Simulation summary

When intermetallic ScFeIn5 [Pmmm] is calculated with DFT-HSE06, the DOS near E_F (about ±0.4 eV) is 0.315 states/eV per atom and the maximum site-projected spin moment is 2.927 μ_B.

We ran HISS on Mo substituting for Ti in TiCu2Al4 [R3m] (1 in 4) and found that its DOS near E_F (about ±0.4 eV) is 0.304 states/eV per atom.

When F substituting for O (next to 2 W) in WTiO4 [Pmc21] (1 in 16) is calculated with DFT-r2SCAN (remark: doubtful: the average over energy may be far from the value at the Fermi level itself, and can even change the other way), the DOS near E_F (about ±0.4 eV) is 0.314 states/eV per atom.

When the neutral point defect Ge_Al in Y3IrAl3SnGe [P3] (27-atom supercell) is calculated with BEEF-vdW, the DOS near E_F (about ±0.4 eV) is 0.351 states/eV per atom.